Within r²SCAN, GaAs (F-43m) with Y on 6.25% of the Ga sites (1.4×10²¹ cm⁻³) (periodic array of neutral dopants, at the undoped r2SCAN lattice, site symmetry -43m) (remark: not checked against measurements) is found to have a mean nearest-neighbor distance of Y of 2.706 Å, a displacement of Y from the lattice site of 0.00 Å and a mean nearest-neighbor distance of the replaced atom in the undoped host of 2.454 Å.